First-principles data

DFT-HSE06 gives Pb2Cl5F [I4mm] (remark: doubtful: the cell and its end members may not have kept one structure) an energy of mixing from PbF3 and PbCl3 in the Fm-3m structure of -9.354 meV/atom. DFT-PBEsol gives PbCl2F [I4/mmm] (remark: doubtful: the cell and its end members may not have kept one structure) an energy of mixing from PbF3 and PbCl3 in the Fm-3m structure of -5.573 meV/atom.